Formula  Symmetry  Case  Method  Remark  Result
monoclinic Ga₂Al₃As₅  Cm  at 1 gigapascals  HISS+SOC  -  calculated band gap E_g 2.20 eV
LaRuRhAs2  I-4m2  on the lattice of CaRuRhAs2  hybrid DFT (HSE06)  -  near-Fermi-level density of states (DOS, window half-width ≈ 0.2 eV) 0.337 states/eV per atom
monoclinic Cs₃Tl₂InO₆  C2/m  -  DFT (LDA)  -  calculated band gap E_g 1.20 eV
tetragonal Li₂ZnSiSe₄  I4̄  -  DFT (LDA)  -  heat of formation -0.83 eV/atom
rhombohedral CuInAl₃GaO₈  R3m  -1.5% (0001) biaxial strain  DFT-PBEsol  without LO-TO splitting  maximum zone-center phonon frequency (no LO-TO splitting) 769 cm^-1
monoclinic Sr₂Ag₃Al  Cm  -  N12  -  calculated band gap E_g 0.00 eV
Mg2Zn2Se3Te  Cm  -  DFT-PBEsol  -  volume per atom 25.7 Å³ per atom
tetragonal Au₂ZnGeTe₄  I4̄2m  -  hybrid DFT (HSE06)  -  volume per atom 30.1 Å³ per atom
YBO2Se  Cmc21  -  AM05  -  CBM effective mass 1.57 m₀
orthorhombic Rb₂TlI₃  Immm  +0.75% (001) biaxial strain  hybrid DFT (HSE06)  -  a 5.224 Å; b 7.382 Å; length of lattice vector c 15.47 Å; density 4.210 g/cm^3; ⟨d_NN⟩ 3.637 Å; minimum first-shell distance around Tl 3.598 Å
cubic Ag₃SO₄F  P4̄3m  with the lattice vectors of Ag₃SeO₄F  hybrid DFT (HSE06)  -  calculated minimum direct band gap 3.750 eV
tetragonal Ti₂As₃S  P4mm  -  MACE-MPA-0 (machine-learned potential)  -  bulk modulus K 111 GPa
Ta2VGe6  C222  -  DFT (r2SCAN)  -  density 10.07 g/cm^3; ⟨d_NN⟩ 2.615 Å; a 4.893 Å; b 8.554 Å; length of lattice vector c 6.685 Å; average nearest-neighbor distance at the 10-coordinate V site 2.742 Å
orthorhombic SrAuSb  Amm2  -  hybrid DFT (HSE06)  -  near-Fermi-level density of states (DOS, window half-width ≈ 0.4 eV) 0.167 states/eV per atom
hexagonal AlIn₂GaO₆  P6̄m2  with the lattice vectors of ScIn₂GaO₆  DFT-PBEsol  -  lowest zone-center optical phonon frequency (negative if imaginary) 82.14 cm^-1
triclinic NaSr₂InI₂Br₄  P1  -  PBEsol+D3  doubtful: it includes the strain energy of another functional's geometry  heat of formation -1.81 eV/atom
orthorhombic TeSe₃O₈  Ama2  -  r2SCAN+D3(BJ)  -  lowest zone-center optical phonon frequency (negative if imaginary) 33.42 cm^-1
rhombohedral RbCd₄P₂Sb  R3̄m  -  DFT-PBEsol  -  heat of formation -0.17 eV/atom
BaGeP  P-6m2  -  MS2  -  near-Fermi-level density of states (DOS, window half-width ≈ 0.2 eV) 0.444 states/eV per atom; mean magnitude of the group velocity on the Fermi surface 6.500 10⁵ m/s
monoclinic Cd₆SeS₃Te₂  C2  under +3.6% shear between [100] and [010]  Stillinger-Weber (force field)  -  lowest zone-center optical phonon frequency (negative if imaginary) 76.44 cm^-1
orthorhombic TaZrMo₂P₄  Pmm2  -  DFT (r2SCAN)  -  near-Fermi-level density of states (DOS, window half-width ≈ 0.2 eV) 0.344 states/eV per atom
triclinic Mg₂Cd₂SeS₃  P1  -  DFT-PBEsol  -  volume per atom 23.4 Å³ per atom
orthorhombic LaLuInF₇  Amm2  -  DFT (r2SCAN)  doubtful  directionally averaged hole effective mass (harmonic mean) 4.567 m₀
rhombohedral Nb₃V₃AlSn  R3  -  DFT-PBEsol  -  volume per atom 15.9 Å³ per atom